Simulation summary

| compound | space group | theory | remark | E$_f$ [eV atom⁻¹] |
|---|---|---|---|---|
| MoCr2Si6 | C222 | LDA | doubtful: it includes the strain energy of another functional's geometry | -0.39 |